Calculated properties

According to r2SCAN, the (001) facet of praseodymium ruthenium germanide PrRuGe₂ in Cmcm has a surface energy of 1.11 J/m².
According to HSE06, the aluminum tungsten oxide Al₂WO₆ in P4₂/mnm has a computed band gap of 3.14 eV.
At the r2SCAN level, CsNaLiAlO3 in Ama2 shows a computed least direct gap of 3.95 eV.
At the r2SCAN level, NaSr₄GeSe₄ in P4̄ (spin-paired calculation) shows a computed band gap of 0.99 eV.
According to r2SCAN+rVV10, ZrSiBi in I4/mmm has a net moment of 0.00 μB per atom.
According to r2SCAN, the (101) facet of marcasite-type RuAs₂ in Pnnm has a work function of 4.85 eV.
At the HSE06 level, Zn₂₄Se₆S₁₇ in Pm shows a computed least direct gap of 2.65 eV.
At the r2SCAN level, HP-Bi₂O₃ shows a shear modulus of 33 GPa and a Young's modulus of 78 GPa. In experiments on Bi2O3 (β (tetragonal)), the Young's modulus is 90 GPa (490 nm film on fused quartz, (021) oriented, nanoindentation).
According to r2SCAN, the (102) facet of Ti-Fe-Ni-Al compound TiFeNi₄Al₂ in P4/mmm has a surface energy of 2.26 J/m².
According to r2SCAN+rVV10, In2V3Cl8 in R-3m has a computed band gap of 1.56 eV.
According to PBEsol, Ba5Ge3 in P4/ncc has a bulk modulus of 26 GPa.
At the r2SCAN level, the (10-10) surface of SrZn5 in P6/mmm shows a work function of 2.57 eV.
At the r2SCAN level, the yttrium hafnium nitride Y₉Hf₁₀N₂₀ in P3̄m1 shows a shear modulus of 127 GPa and a Young's modulus of 316 GPa.
According to r2SCAN, the V-Ni compound VNi in P4/mmm has a mean energy of a set of vacancies of 2.32 eV.
At the HISS level, the lithium zinc aluminum sulfide LiZn₂AlS₄ in Pc shows a computed band gap by HISS of 4.70 eV and a computed excess of the least direct gap over the band gap by HISS of 0.00 eV.
At the r2SCAN level, Ba₂(O₂)(OH)₂ in P2₁/c shows an electronic permittivity by r2SCAN of 3.10.
At the r2SCAN level, V_O (q = 0) in CdMnSiO₅ in C2/c shows a change of the net moment by a vacancy of 0.00 μB.
According to r2SCAN, the (111̄) facet of thorium zirconium oxide ThZrO₄ in P2/c has a surface energy of 0.99 J/m².
At the PBEsol level, the cesium yttrium telluride CsY₃Te₄ in R3̄m shows a bulk modulus of 43 GPa.
At the r2SCAN level, the (100) facet of SrYMgTaO₆ in P2₁ shows a surface energy of 1.36 J/m².
According to r2SCAN, the (110) facet of yttrium bismuth oxide Y₂BiO in P4/nmm has a surface energy of 0.86 J/m².
At the r2SCAN+rVV10 level, the (201̄) facet of TlF₃·H₂O in Cm shows a surface energy of 0.43 J/m².
At the HSE06 level, the magnesium zinc oxide MgZn₅O₆ in C2/m shows a computed least direct gap of 3.25 eV.
At the the study of a defect (r2SCAN, against HSE06's band edges) level, Cuᵢ in calcium yttrium oxide CaY₂O₄ in Fd3̄m shows a defect's formation energy in mid-gap, under the growth that favours it of 2.56 eV and a mid-gap cost of interstitial Cu from its element of 2.56 eV.
At the HSE06 level, BiMg₆RhSn₁₀O₃₀ in Cm shows a computed band gap with spin-orbit coupling of 1.79 eV, a density of 5.69 g/cm³ and an energy above competing phases of 67 meV/atom.
At the r2SCAN level, the Mn-Co compound MnCo in Pm3̄m shows a shear modulus of 119 GPa and a Young's modulus of 299 GPa.
At the r2SCAN level, the thallium vanadium oxide TlV₃O₆ in P2₁/m shows a shear modulus of 20 GPa and a Young's modulus of 52 GPa.
According to r2SCAN, the terbium iridium silicide TbIrSi in Pnma (remark: 4f levels left out) has a computed band gap of 0.00 eV.
At the r2SCAN level, the titanium mercury indium carbide Ti₄Hg₂InC₃ in R3m shows a net moment of 0.00 μB per atom.
According to r2SCAN+rVV10, MgB36N36 in P-3m1 has a volume of 11.1 Å³ per atom.
At the PBEsol level, the (201) facet of strontium iridium silicide SrIrSi₄ in Pmma shows a surface energy of 0.72 J/m².
At the HSE06 level, Ag2BiBrF4 in C2/m shows a computed band gap of 2.19 eV.